3C-SiC (space group F-43m), Be on Si's site, charge -1, 1 unpaired electron, no free-carrier scattering, 1e20 defects/cm³ / r²SCAN + T-matrix and Boltzmann transport (remark: this method missed its lab check on dopants that give free carriers; the defect's scattering is probably a little low; leaves out scattering by the defect's spin or reorientation) / mode-averaged phonon-defect scattering rate at ν = 2 THz 0.22 ns⁻¹ / mode-averaged phonon-defect scattering rate at ν = 3 THz 1.2 ns⁻¹ / mode-averaged phonon-defect scattering rate at ν = 4 THz 3.9 ns⁻¹ / mode-averaged phonon-defect scattering rate at ν = 6 THz 24 ns⁻¹ / mode-averaged phonon-defect scattering rate at ν = 8 THz 67 ns⁻¹ / mode-averaged phonon-defect scattering rate at ν = 12 THz 100 ns⁻¹